DFT results

1. rock-salt ScP: PBE bulk modulus B 98 GPa
2. monoclinic MgZnO2 (Cm, no. 8), -1.2% uniaxial strain along [010]: PBE electron effective mass 0.26 m₀
3. cubic TaGe (F-43m, no. 216), at 4 GPa: PBEsol lattice parameter a 5.703 Å, theoretical density 9.082 g/cm3, ⟨d_NN⟩ 2.469 Å, shortest interatomic distance involving Ta 2.469 Å
4. TlGaTe2, sheet: revPBE (remark: doubtful) ionization potential 4.58 eV
5. trigonal BaCa2S3 (P-3m1, no. 164): WC electron effective mass 0.42 m₀
6. trigonal PbSbAsO6 (P312, no. 149): GW (G0W0 from PBE) calculated minimum direct energy gap 4.123 eV
7. cubic TiSiO4 (F-43m, no. 216): SCAN (remark: doubtful: it includes the strain energy of another functional's geometry) ΔE_f -3.16 eV per atom
8. WReS4 (P-6m2): rev-vdW-DF2 mean atomic volume 17.8 A^3/atom
9. tetragonal TiNbO4 (I-4m2, no. 119), +2.4% biaxial strain in the (001) plane: PBE mean atomic volume 12.7 A^3/atom
10. rhombohedral Li2NbBiO6 (R-3, no. 148), +1.6% biaxial strain in the (0001) plane: PBEsol mean atomic volume 11.4 A^3/atom
11. rock-salt TlCl (Fm-3m): PBEsol average high-frequency dielectric constant 4.666, mean long-wavelength refractive index 2.160, extraordinary minus ordinary refractive index 0.000 [measured: TlCl (Pm-3m): electronic permittivity 5.1 (table mostly at 300 K), refractive index 2.247 (at 589 nm, 298 K)]
12. rhombohedral Tl6TeO6 (R-3, no. 148): mBJ electron effective mass 0.57 m₀